[PBEsol] KO3Br (R3m): calculated minimum direct energy gap = 3.511 eV
[PBEsol] hexagonal close-packed Sr: ab-plane ρ × λ = 44.48 10⁻¹⁶ Ω m², c-axis resistivity scaling figure of merit (ρ0λ) = 20.81 10⁻¹⁶ Ω m²
[r2SCAN] fcc Pd, -3% biaxial strain in the (001) plane, other dimensions held: ab-plane ρ × λ = 4.064 10⁻¹⁶ Ω m², c-axis resistivity scaling figure of merit (ρ0λ) = 4.051 10⁻¹⁶ Ω m², strain energy per atom = 35.95 meV/atom, avg. in-plane stress (+ = tension) = -14.07 GPa
[PBEsol] Rh2LaGe2 (No. 139): DOS within ~0.2 eV of EF = 0.539 states/eV per atom